Computed values

According to r2SCAN, CuGa2Ti3 [P4/mmm, no. 123] has a mean Bader effective charge QB of Ti of 1.03 e, a mean Bader effective charge QB of Cu of -1.13 e and a mean Bader effective charge QB of Ga of -0.98 e. At the r2SCAN+rVV10 level, AsLaOSr [Pmc21, no. 26] shows a mean Bader effective charge QB of Sr of 1.49 e, a mean Bader effective charge QB of La of 1.80 e, a mean Bader effective charge QB of As of -1.84 e and a mean Bader effective charge QB of O of -1.44 e.